Task: estimate the DFT (LDA) result for trigonal In4Ga2N3As3 (No. 156).
Answer: volume 19.3 Å³/atom

Task: estimate the SevenNet-l3i5 (machine-learned potential) result for orthorhombic La2InGa3Al4 (No. 38) (-0.8% [001] uniaxial strain).
Answer: volume 21.6 Å³/atom

Task: estimate the SCAN result for cubic PtFe2 (No. 225).
Answer: volume 16.3 Å³/atom

Task: estimate the DFT (r2SCAN) result for chalcopyrite CdGeAs2 (-3% [110] uniaxial strain).
Answer: volume 24.9 Å³/atom

Task: estimate the r2SCAN+rVV10 result for MgCd3Zn2Se6 (P3m1).
Answer: volume 26.0 Å³/atom

Q: What does DFT (r2SCAN) give for tetragonal Mg2Y2Au2AgZn (No. 115)?
A: The volume is 20.4 Å³/atom.

Task: estimate the DFT (r2SCAN) result for cubic AgSc2Au (No. 225).
Answer: volume 19.6 Å³/atom

Task: estimate the DFT-PBEsol result for tetragonal TaSbO5 (No. 85).
Answer: volume 13.4 Å³/atom